Simulation summary

W at the Σ3 symmetric tilt boundary with (112) boundary plane and [1-10] tilt axis in fcc Rh, substituting for Rh 1.4 Å from the boundary plane, one solute atom per 0.71 nm² by r²SCAN (remark: this method missed its lab check) → segregation energy from a substitutional site in bulk Rh (negative if bound) 0.07 eV